## inverse spinel O₄SnZn₂ [P4₁22, No. 91], Ti_Zn, on the 4a site with 6 O neighbours at a mean 2.13 Å
HSE06 results
remark: a lower state may be missing; a further charge may be stable; this method missed its lab check
lowest stable net charge: 0.00 e